Computed values

When Ru (hcp) sigma-7 (21-30)[0001] symmetric tilt boundary containing Sn (optimal segregation site, A = 0.61 nm² per solute atom) is calculated with r²SCAN, the shortest Sn-Ru distance from the solute is 2.71 Å, the Bader charge of the Sn solute is 0.60 e and the Voronoi volume of the Sn solute is 17.6 Å³.